Calculated properties

- cubic Mo2NiO7 (Pa-3): r2SCAN+U+rVV10 largest atomic moment 1.70 μB, magnetisation 0.00 T, lead of parallel spins over the best other order -6 meV per magnetic atom